Calculations on YNiCoO4 (P21/m) with r2SCAN+U yield a maximum local magnetic moment of 2.54 Bohr magnetons and a Fermi-level spin polarization magnitude of 100 %.

Calculations on NiPd2F6 (P21/c) with r2SCAN+U yield a maximum local magnetic moment of 1.74 Bohr magnetons, a magnetisation μ<sub>0M</sub> of 0.00 T and an energetic preference for ferromagnetism over the lowest-lying alternative ordering of -65 meV per magnetic atom.

Calculations on orthorhombic CdFe<sub>2</sub>HfO<sub>6</sub> (Pbcm) with r2SCAN+U yield a maximum local magnetic moment of 3.92 Bohr magnetons, a magnetisation μ<sub>0M</sub> of 0.00 T and an energetic preference for ferromagnetism over the lowest-lying alternative ordering of -190.4 meV per magnetic atom.

With r2SCAN+rVV10, we obtain for orthorhombic RhVS<sub>4</sub> (Pca2<sub>1</sub>) a maximum local magnetic moment of 1.31 Bohr magnetons, a magnetisation μ<sub>0M</sub> of 0.00 T, a Fermi-level spin polarization magnitude of 0.00 % and an energetic preference for ferromagnetism over the lowest-lying alternative ordering of -11 meV per magnetic atom.